Simulation summary

Formula & Case & Method & Remark & Result \\
\hline
silicon (100)-(2×1) surface in which every dimer carries one NH$_{2}$ group and one hydrogen atom (NH$_{2}$ always on the same side of the row) & tetrakis(dimethylamido)hafnium adsorbed on a full inhibitor layer of butanethiol (bound by BuSH + NH2* → C4H9S* + NH3; 3.4 per nm²), less one molecule per cell,, 1.18 nm² cell, gas at 10 Pa & transition-state theory on rev-vdW-DF2//r2SCAN+rVV10 & not checked against measurements; with estimated vibrations & log10 of the equilibrium site occupancy (fraction of sites) by the intact molecule at 250 °C, neglecting reactions -8.8 \\
bare C54 TiSi$_{2}$(001) surface & bis(ethylbenzene)molybdenum adsorbed, 1.57 nm² cell, gas at 10 Pa & transition-state theory on optB88-vdW//r2SCAN+rVV10 & not checked against measurements; a structure isn't fully relaxed; the adsorbed molecule has a nearly broken bond; the slab has a lower form & log10 of the equilibrium site occupancy (fraction of sites) by the intact molecule at 250 °C, neglecting reactions 0.0 \\
methylated amorphous SiO2 (a model of SiOCH), with 2.8 Si-CH3 and 1.4 OH per nm², carrying the product of O-H* + MoCp2H2 → O-MoH2(C5H5)* + CpH & H2 adsorbed, 1.45 nm² cell, gas at 10 Pa & transition-state theory on ωB97M-V//r2SCAN+rVV10 & not checked against measurements; one patch of a glass that a learned potential made; the slab may have a lower form & log10 of the equilibrium site occupancy (fraction of sites) by the intact molecule at 250 °C, neglecting reactions -9.1 \\
amorphous InGaZnO4 with 6.9 OH per nm² & tricarbonyl(2,3-dimethylbutadiene)ruthenium adsorbed, 1.16 nm² cell, gas at 10 Pa & transition-state theory on rev-vdW-DF2//r2SCAN+rVV10 & not checked against measurements; one patch of a glass that a learned potential made; the slab has a lower form & log10 of the equilibrium site occupancy (fraction of sites) by the intact molecule at 250 °C, neglecting reactions -7.9 \\
bare molybdenum(110) & (tert-butylimido)tris(dimethylamido)tantalum adsorbed on a full inhibitor layer of aniline (bound by aniline → C6H6N* + ½ H2; 2.6 per nm²), less one molecule per cell,, 1.54 nm² cell, gas at 10 Pa & transition-state theory on rev-vdW-DF2//r2SCAN+rVV10 & not checked against measurements; its electronic state is in doubt; with estimated vibrations & log10 of the equilibrium site occupancy (fraction of sites) by the intact molecule at 250 °C, neglecting reactions -7.7 \\
bare copper(111) & bis(cyclopentadienyl)nickel adsorbed on a full inhibitor layer of aniline (bound by aniline → C6H6N* + ½ H2; 5.4 per nm²), less one molecule per cell,, 1.48 nm² cell, gas at 10 Pa & transition-state theory on optB88-vdW//r2SCAN+rVV10 & not checked against measurements; with estimated vibrations & log10 of the equilibrium site occupancy (fraction of sites) by the intact molecule at 250 °C, neglecting reactions -6.5 \\
(0001) face of 4H-SiC with a single hydrogen atom on every outermost silicon & tetrakis(ethylmethylamido)hafnium adsorbed, 1.56 nm² cell, gas at 10 Pa & transition-state theory on r2SCAN+rVV10 & not checked against measurements; on the hexagonally stacked one of this polytype's two terraces & log10 of the equilibrium site occupancy (fraction of sites) by the intact molecule at 250 °C, neglecting reactions -9.6 \\
bare TiN(100) & H2 adsorbed on a full inhibitor layer of pyrrole (bound by pyrrole → C4H4N* + ½ H2; 3.9 per nm²), 1.78 nm² cell, gas at 10 Pa & transition-state theory on r2SCAN+rVV10 & this method missed its lab check on layers' densities and losses; includes a rearrangement of the surface & log10 of the equilibrium site occupancy (fraction of sites) by the intact molecule at 250 °C, neglecting reactions -9.5 \\
bare tungsten(110) & bis(cyclopentadienyl)dihydridomolybdenum adsorbed on a full inhibitor layer of aniline (bound by aniline → C6H6N* + ½ H2; 2.7 per nm²), 1.48 nm² cell, gas at 10 Pa & transition-state theory on optB88-vdW//r2SCAN+rVV10 & not checked against measurements; with estimated vibrations & log10 of the equilibrium site occupancy (fraction of sites) by the intact molecule at 250 °C, neglecting reactions -4.3 \\
model native oxide of copper, Cu$_{2}$O(100) with 5.6 bridging OH per nm², holding the surface product of O-H* + MoF$_{6}$ → O-MoF$_{5}$* + HF & H2 adsorbed, 1.43 nm² cell, gas at 10 Pa & transition-state theory on r2SCAN+rVV10 & not checked against measurements; the precursor's own reaction is doubtful & log10 of the equilibrium site occupancy (fraction of sites) by the intact molecule at 250 °C, neglecting reactions -7.6 \\
amorphous Al$_{2}$O$_{3}$ with 7.2 OH per 100 Å² of surface & (cyclopentadienyl)indium adsorbed on a full inhibitor layer of (dimethylamino)trimethylsilane (bound by SiMe3(NMe2) + H* → SiC3H9* + C2H7N; 2.7 per nm²), less one molecule per cell,, 1.11 nm² cell, gas at 10 Pa & transition-state theory on HSE06-D3(BJ)//r2SCAN+rVV10 & not checked against measurements; one patch of a glass that a learned potential made; the slab has a lower form; with estimated vibrations & log10 of the equilibrium site occupancy (fraction of sites) by the intact molecule at 250 °C, neglecting reactions -3.4 \\
a-MoO$_{3}$ surface (4.1 OH nm⁻²) representing the native oxide of molybdenum & MoCl5 adsorbed on a full inhibitor layer of (dimethylamino)trimethylsilane (bound by SiMe3(NMe2) + H* → SiC3H9* + C2H7N; 2.7 per nm²), 1.46 nm² cell, gas at 10 Pa & transition-state theory on rev-vdW-DF2//r2SCAN+rVV10 & not checked against measurements; a surface atom is drawn up, over an unknown barrier; one patch of a glass that a learned potential made; with estimated vibrations & log10 of the equilibrium site occupancy (fraction of sites) by the intact molecule at 400 °C, neglecting reactions -9.9 \\
a-WO$_{3}$ with 4.1 OH/nm² (W native oxide model) & MoCl5 adsorbed on a full inhibitor layer of 3-hexyne (bound by hexyne + H* → C6H11*; 2.7 per nm²), less one molecule per cell,, 1.46 nm² cell, gas at 10 Pa & transition-state theory on optB88-vdW//r2SCAN+rVV10 & not checked against measurements; one patch of a glass that a learned potential made; with estimated vibrations & log10 of the equilibrium site occupancy (fraction of sites) by the intact molecule at 400 °C, neglecting reactions -6.8 \\
amorphous HfO$_{2}$ with 6.7 OH per 100 Å² of surface & H2O adsorbed on a full inhibitor layer of aniline (bound by aniline + OH* → C6H6N* + H2O; 4.2 per nm²), 1.19 nm² cell, gas at 10 Pa & transition-state theory on HSE06-D3(BJ)//r2SCAN+rVV10 & r2SCAN+rVV10 missed its lab check on layers' densities and losses; one patch of a glass that a learned potential made & log10 of the equilibrium site occupancy (fraction of sites) by the intact molecule at 250 °C, neglecting reactions -3.7 \\
hydroxylated hexagonal La2O3(0001), with 10.0 OH per nm² & MoCl5 adsorbed, 1.20 nm² cell, gas at 10 Pa & transition-state theory on r2SCAN+rVV10 & not checked against measurements; includes a rearrangement of the surface; the slab has a lower form; the surface has many forms, and lower ones may exist & log10 of the equilibrium site occupancy (fraction of sites) by the intact molecule at 250 °C, neglecting reactions 0.0 \\
bare ruthenium(0001) & tricarbonyl(trimethylenemethane)ruthenium adsorbed on a full inhibitor layer of phenylphosphonic acid (bound by PhPO3H2 → PC6H6O3* + ½ H2; 1.9 per nm²), 1.57 nm² cell, gas at 10 Pa & transition-state theory on r2SCAN+rVV10 & not checked against measurements; with estimated vibrations & log10 of the equilibrium site occupancy (fraction of sites) by the intact molecule at 250 °C, neglecting reactions -8.0 \\